zinc-blende SiGe in F-43m, Ga on Si's site next to a vacancy of Si, an ordered alloy, net spin 0 μB at charge +1 and 1 μB at charge 0 / r2SCAN (remark: the same atoms are lower as another defect; one charge would lose its carrier to a band; such values missed their lab check) / energy released on relaxing charge state +1 from the equilibrium geometry of charge state 0 to its own 0.05 eV / Huang–Rhys factor on the q = +1 potential energy surface, starting from the q = 0 structure 7.7 / effective phonon energy ħΩ in charge state +1, along the +1/0 configuration coordinate 6 meV / energy released on relaxing charge state 0 from the equilibrium geometry of charge state +1 to its own 0.08 eV / Huang–Rhys factor on the q = 0 potential energy surface, starting from the q = +1 structure 12 / effective phonon energy ħΩ in charge state 0, along the +1/0 configuration coordinate 6 meV
monoclinic HfO2 in P21/c, interstitial Ru, net spin 0 μB at charge 0 and 1 μB at charge -1, in a metastable form at charge -1 / HISS (remark: one charge is never the lowest (negative U); such values missed their lab check) / energy released on relaxing charge state 0 from the equilibrium geometry of charge state -1 to its own 0.63 eV / Huang–Rhys factor on the q = 0 potential energy surface, starting from the q = -1 structure 15 / effective phonon energy ħΩ in charge state 0, along the 0/-1 configuration coordinate 30 meV / energy released on relaxing charge state -1 from the equilibrium geometry of charge state 0 to its own 0.55 eV / Huang–Rhys factor on the q = -1 potential energy surface, starting from the q = 0 structure 13 / effective phonon energy ħΩ in charge state -1, along the 0/-1 configuration coordinate 28 meV
wurtzite gallium(III) nitride, vacancy on the N sublattice paired with substitutional In on the Ga site, μ_tot(q = +1) = 0 μB, μ_tot(q = 0) = 1 μB / r2SCAN (remark: one charge would lose its carrier to a band; from an extrapolated curve; such values missed their lab check) / energy released on relaxing charge state 0 from the equilibrium geometry of charge state +1 to its own 0.58 eV / Huang–Rhys factor on the q = 0 potential energy surface, starting from the q = +1 structure 19
diamond-cubic germanium, substitutional Au impurity, μ_tot(q = -1) = 0 μB, μ_tot(q = -2) = 1 μB / r2SCAN (remark: the spin is unsure; one charge would lose its carrier to a band; such values missed their lab check) / energy released on relaxing charge state -1 from the equilibrium geometry of charge state -2 to its own 0.05 eV / Huang–Rhys factor on the q = -1 potential energy surface, starting from the q = -2 structure 5.2 / effective phonon energy ħΩ in charge state -1, along the -1/-2 configuration coordinate 11 meV / energy released on relaxing charge state -2 from the equilibrium geometry of charge state -1 to its own 0.06 eV / Huang–Rhys factor on the q = -2 potential energy surface, starting from the q = -1 structure 6.3 / effective phonon energy ħΩ in charge state -2, along the -1/-2 configuration coordinate 10 meV
alpha-quartz silicon dioxide in P3_221, No. 154, Ir in an interstitial position, net magnetization 0 μB (q = -1), 1 μB (q = -2), metastable geometry for q = -2 / HSE06 (remark: from an extrapolated curve; such values missed their lab check) / energy released on relaxing charge state -2 from the equilibrium geometry of charge state -1 to its own 2.73 eV
beta-gallium(III) oxide in C2/m, No. 12, substitutional Li on the Ga site, Ga sublattice position coordinated by 6 O atoms, mean separation 2.00 Å, total spin magnetization 1 μB (charge state -1), 0 μB (charge state -2), metastable state of the -1 defect / DD-r2SCAN (remark: such values missed their lab check) / energy released on relaxing charge state -1 from the equilibrium geometry of charge state -2 to its own 1.13 eV / Huang–Rhys factor on the q = -1 potential energy surface, starting from the q = -2 structure 26 / effective phonon energy ħΩ in charge state -1, along the -1/-2 configuration coordinate 38 meV / energy released on relaxing charge state -2 from the equilibrium geometry of charge state -1 to its own 1.36 eV / Huang–Rhys factor on the q = -2 potential energy surface, starting from the q = -1 structure 28 / effective phonon energy ħΩ in charge state -2, along the -1/-2 configuration coordinate 43 meV
hexagonal lanthana in P-3m1, No. 164, substitutional Mn on the La site, μ_tot(q = +3) = 1 μB, μ_tot(q = +2) = 2 μB / HISS (remark: the spin is unsure; may be a broken-symmetry spin state; such values missed their lab check) / energy released on relaxing charge state +3 from the equilibrium geometry of charge state +2 to its own 1.15 eV / Huang–Rhys factor on the q = +3 potential energy surface, starting from the q = +2 structure 41 / effective phonon energy ħΩ in charge state +3, along the +3/+2 configuration coordinate 23 meV / energy released on relaxing charge state +2 from the equilibrium geometry of charge state +3 to its own 1.24 eV / Huang–Rhys factor on the q = +2 potential energy surface, starting from the q = +3 structure 41 / effective phonon energy ħΩ in charge state +2, along the +3/+2 configuration coordinate 26 meV
4H-SiC in P63mc, Pt on Si's site, on the hexagonal site of Si, net spin 2 μB at charge 0 and 3 μB at charge -1 / r2SCAN (remark: the spin is unsure; such values missed their lab check) / energy released on relaxing charge state 0 from the equilibrium geometry of charge state -1 to its own 0.26 eV / Huang–Rhys factor on the q = 0 potential energy surface, starting from the q = -1 structure 3.7 / effective phonon energy ħΩ in charge state 0, along the 0/-1 configuration coordinate 58 meV / energy released on relaxing charge state -1 from the equilibrium geometry of charge state 0 to its own 0.28 eV / Huang–Rhys factor on the q = -1 potential energy surface, starting from the q = 0 structure 3.9 / effective phonon energy ħΩ in charge state -1, along the 0/-1 configuration coordinate 61 meV